Calculated properties

[WC] InAl2 (space group No. 164), -3% biaxial strain in (0001), no Poisson relaxation: theoretical energy band gap = 0.00 eV